Computed values

monoclinic ordered Ga0.5Al0.5As0.25Sb0.75 (#8); DFT (PBEsol); energy of formation: -0.16 eV/atom
orthorhombic C3Si2Ti (#25); HLE17 (remark: doubtful); hole mass (harmonic mean over directions): 1.871 m_e
delafossite CuO2Sc (#166), ε_biax = +1.5% in the (11-20) plane; rigid-ion Morse (force field) (remark: without LO-TO splitting); top optical phonon: 768 cm-1
Hf2Pt2Se7Te (P3m1), at 8 GPa; HSE06 hybrid DFT; calculated band gap: 0.00 eV
tetragonal Mo2RhV (#123), lattice parameters set to Ta2VRh values; r2SCAN meta-GGA; resistivity times mean free path, ρλ (in the basal plane): 8.017 10⁻¹⁶ Ω m²; resistivity times mean free path, ρλ (along c): 9.209 10⁻¹⁶ Ω m²
tetragonal BeHgTe4Zn2 (#115); r2SCAN meta-GGA; mean electron mass: 0.11 m_e
tetragonal AlAu4Zn2 (#139); MACE-MPA-0 (machine-learned potential); bulk modulus: 111 GPa
Cu2InScO4 (P2/m); vdW-DF-C09; energy of formation: -1.88 eV/atom
triclinic ordered CsAsTe0.5S0.5Se2 (#1); PET-MAD-S 1.6 (machine-learned potential); lowest optical phonon at the zone centre (negative if imaginary): 26.84 cm⁻¹
trigonal Au2CaSe2 (#164); DFT (PBEsol) (remark: without LO-TO splitting); top optical phonon: 176 cm-1
indium(III) nitride, -2.4% axial strain in the [11-20] direction; AM05; energy relative to the unstrained cell: 4.336 meV/atom; uniaxial stress, positive in tension: -3.725 GPa
Al7P3As3Sb (R3m); r2SCAN meta-GGA; energy of formation: -0.59 eV/atom
rhombohedral CdHg4Mg2S7 (#160), ε_biax = +0.5% in the (0001) plane; PET-MAD-S 1.6+D3(BJ) (machine-learned potential) (remark: without LO-TO splitting); top optical phonon: 374 cm-1
FeB-type hafnium monosilicide; DFT-LDA; energy of formation: -0.90 eV/atom; vs experimental value: formation enthalpy -34 kcal/mol (298 K, listed as formation energy)
HfIn3N4 (Pm-3m), +0.8% biaxial strain in the (110) plane; TPSS; volume: 13.0 Å³/atom
rhombohedral mercuric sulfide (#160); r2SCAN+D3(BJ)-ATM; calculated band gap: 0.00 eV; vs experimental value: HgS (P3121): band gap 2.0 eV (red form)
tetragonal SrTe3 (#127); GLLB-SC (remark: doubtful: the cell's symmetry or starting geometry may have kept it from a lower structure); hole mass (harmonic mean over directions): 0.328 m_e
L12 CrPd3 (#221), -1.5% axial strain in the [001] direction; r2SCAN meta-GGA; density of states within about 0.4 eV of the Fermi level: 1.105 states/eV per atom; highest zone-centre vibration of the computed cell: 243.0 cm⁻¹; largest spin moment on one atom: 3.564 μB; energy relative to the unstrained cell: 0.969 meV/atom; uniaxial stress, positive in tension: -1.378 GPa
orthorhombic ordered Cd0.6Zn0.4Se0.4Te0.6 (#44), ε_biax = +2% in the (010) plane; DFT (PBEsol) (remark: without LO-TO splitting); top optical phonon: 192 cm-1
RbFeSe2 (C2/c), +0.8% biaxial strain in the (010) plane; r2SCAN meta-GGA; volume: 30.6 Å³/atom
TaHfS3Se (P3m1), on the lattice of VHfS3Se; rVV10; calculated band gap: 0.00 eV
tetragonal In2MnS4Sn (#121); r2SCAN meta-GGA; hole mass (harmonic mean over directions): 0.613 m_e; highest zone-centre vibration of the computed cell: 357.2 cm⁻¹; largest spin moment on one atom: 4.365 μB
orthorhombic cobalt monosilicide (#71), +2.25% shear, axes [010] and [001]; MACE-MPA-0 (machine-learned potential); lowest optical phonon at the zone centre (negative if imaginary): 110.1 cm⁻¹
rhombohedral AlAs6In6Sb (#160), lattice parameters set to In6AlP6Sb values; HSE06 hybrid DFT; calculated band gap: 0.27 eV